Calculated properties

Task: estimate the rev-vdW-DF2 result for BiAsSb2S3Te3 in Pm (on the lattice of ScBiSb2S3Te3).
Answer: reflectance at 589 nm 64.39 %, real part of the complex refractive index at 589 nm 5.139, k (589 nm) 4.476, real part of the complex refractive index at 193 nm 1.228 and k (193 nm) 1.438